Computed values

IrSi (Pnma), Mo on Ir's site | RPBE on r2SCAN geometries (remark: not checked against measurements) | solution energy (against bulk Mo and bulk Ir): 1.32 eV
pristine monoclinic HfO2(001), F atom (bonded to Mo, and to Hf of the surface; one of 2 alike) of intact adsorbed MoF6, surface coverage 0.95 nm⁻² | HSE06 ΔSCF on r2SCAN+rVV10 geometries (remark: not checked against measurements; the surface is metastable, as it has a lower form; partly dissociated, with a bond stretched by over 18%; at best metastable, as a reacted form is lower; a bond of the surface opens) | core-level F 1s binding-energy shift (relative to F bonded to Mo in gaseous MoF6): -2.23 eV
the reaction Ru(hfac)2(CO)2* → Ru(hfac)2(CO)* + CO* on Ru(0001) precovered with 13.2 Al per nm², 1.59 nm² cell, hfac: hexafluoroacetylacetonate | optB88-vdW//rev-vdW-DF2 (remark: the same calculation in rev-vdW-DF2 missed its lab check on clean surfaces' barriers; the surface itself rearranges; the search may have missed a lower arrangement of the layer; it binds differently on the clean surface) | energy of the transition state less that on the clean surface, both relative to the gas: 0.33 eV
non-crystalline In–Ga–Zn oxide with [In]:[Ga]:[Zn] = 3:1:1, O atom (neighbours Zn at 1.91 Å (which has 4 O), In at 2.04 Å (4 O), In at 2.11 Å (5 O); 2.33 Å from the defect) at an O vacancy (charge 0; the missing O was bonded to 2 In and 2 Zn; nearest metals Zn at 1.5 Å, In at 1.9 Å, In at 2.3 Å, Zn at 2.3 Å and Zn at 3.5 Å) | HSE06 on r2SCAN geometries (remark: such values missed their lab check; a learned potential made the glass; it may ionize in a larger cell) | quadrupole coupling C_Q of ¹⁷O: 5.66 MHz | field-gradient asymmetry η: 0.55
non-crystalline In–Ga–Zn oxide with [In]:[Ga]:[Zn] = 2:3:1, Zn atom (bonded to 5 O at 1.92 to 2.27 Å), no defects, quench #8 | LAK on r2SCAN geometries (remark: such values missed their lab check; a learned potential made the glass; the sign means little, as η is near 1) | quadrupole coupling C_Q of ⁶⁷Zn: -9.6 MHz
tetragonal Al-Hf compound Al3Hf (I4/mmm), additional atom of chlorine, on the Al sublattice, displacing the host Al, D0_22 type | RPBE (remark: not checked against measurements; may not be converged with the cell's size) | formation energy relative to that of Cl's most stable site (extreme Al-rich limit, where a native defect costs no energy): 1.19 eV | formation energy relative to that of Cl's most stable site (extreme Hf-rich limit, where a native defect costs no energy): 1.25 eV | formation energy relative to that of Cl's most stable site (chemical potentials midway between their two extremes): 0.89 eV
polar o-phase (Pca21) ZrO2 (101) film with 5 layers of metal ions and vacuum on both sides, bulk P ∥ c, clean slab | r2SCAN+rVV10 (remark: not checked against measurements; it may have no barrier to the lower form; only metastable) | mean bond length of O bound to 2 cations (at the polarization's positive face): 2.04 Å | mean Bader charge of O bound to 2 cations (at the polarization's positive face): -1.32 e | mean bond length of O bound to 3 cations (at the polarization's positive face): 2.16 Å | mean Bader charge of O bound to 3 cations (at the polarization's positive face): -1.32 e
Ta2C (P-3m1), Cl trapped at a vacancy of Ta, Cl next to 3 Ta and 3 C | r²SCAN | vibrational energy ħω of Cl in the fixed host (lowest of three modes): 33 meV | vibrational energy ħω of Cl in the fixed host (middle of three modes): 33 meV | vibrational energy ħω of Cl in the fixed host (highest of three modes): 45 meV
amorphous In-Ga-Zn oxide (In:Ga:Zn = 4:1:1), In atom (bonded to 4 O; to 5 O without the defect; 2.02 Å from the defect) at an O vacancy (charge 0; the missing O was bonded to 4 In; nearest metals In at 1.6 Å, In at 1.9 Å, In at 2.0 Å, In at 2.7 Å and In at 3.6 Å) | r²SCAN (remark: such values missed their lab check, which had only other elements; a learned potential made the glass) | quadrupole coupling C_Q of ¹¹⁵In: 165 MHz | field-gradient asymmetry η: 0.45
cubic Rh-Al compound RhAl (Pm-3m), vacancy-assisted Mo migration, substituting for Al, as a complex with a vacant Al site | PBEsol on r2SCAN geometries (remark: the same calculation in r2SCAN missed its lab check) | activation energy of diffusion at a fixed vacancy concentration: 2.98 eV
cubic diamond (C), H–Be defect pair (H_i–Be_C), lowest formation energy configuration for each q | HSE06 | transition level above valence band (0/-1): 0.78 eV | pressure coefficient of the transition level's height above the valence band (0/-1): -2 meV/GPa | pressure coefficient of the transition level's depth below the conduction band (0/-1): 8 meV/GPa
bare W(110), band of the C-O stretch of CO bonded to Mo (the 3rd highest in wavenumber of 3 such; one mode per cell) at the reacting site after the step Mo(CO)6 → Mo(CO)5* + CO*, 1.1 nm² cell | r2SCAN+rVV10 (remark: such values missed their lab check in r2SCAN+rVV10; the product may have lower forms) | harmonic wavenumber: 2016 cm-1
amorphous indium-zinc oxide (1:1 In:Zn), O atom (bonded to 2 In and 2 Zn; 3.79 Å from the defect) at interstitial H (charge -1; as H on metal; nearest metals Zn at 1.7 Å, Zn at 1.8 Å, Zn at 2.8 Å, Zn at 3.1 Å and In at 3.5 Å) | HSE06 on r2SCAN geometries (remark: such values missed their lab check; a learned potential made the glass; usually not the lowest form at this charge) | quadrupole coupling C_Q of ¹⁷O: 2.85 MHz
beta-Si3N4 (P63/m), interstitial Na, charge +1, no free-carrier scattering, 1e20 defects/cm³, 300 K, relaxation-time approximation | PBEsol (partly with r2SCAN force constants) + T-matrix and Boltzmann transport (remark: the same calculation in r2SCAN missed its lab check on dopants that give free carriers; the defect's scattering is probably a little low; this method makes the pure crystal's conductivity far too high; rough, as an atom is too loosely held to be harmonic) | phonon frequency (below which 50% of the heat is carried): 4.5 THz | phonon mean free path (below which 50% of the heat is carried): 190 nm
NH2 adlayer on the Si/Ti-terminated Ti5Si3(0001) surface, slab area 1.44 × 10⁻¹⁴ cm² per cell | rev-vdW-DF2 | work function (11.1 per nm²): 2.77 eV | mean Bader charge per adsorbate (11.1 per nm²): -0.70 e
gaseous Zn(OH)(dmap), name: (1-dimethylamino-2-propoxo)(hydroxo)zinc | G0W0@ωB97X-D3(BJ)//ωB97X-D3(BJ) | binding energy of occupied level 1 (counted from the highest, with levels of like energy grouped): 9.1 eV